According to r2SCAN meta-GGA, a Ga atom (bonded to 4 O; 3.24 Å from the defect) at interstitial H (charge -1; as a hydroxyl; nearest metals Zn at 2.4 Å, In at 2.6 Å, In at 3.0 Å, Ga at 3.2 Å and Ga at 3.2 Å) in low-density non-crystalline InGaZnO4 (mass density 5.24 g/cm³) (remark: such values missed their lab check; a learned potential made the glass; metals trap two of the electrons, and in HSE06 such forms are almost never as stable as charge +1; includes a lasting rearrangement of the glass) has a ⁷¹Ga C_Q of 15.0 MHz and a quadrupolar asymmetry parameter η_Q of 0.57.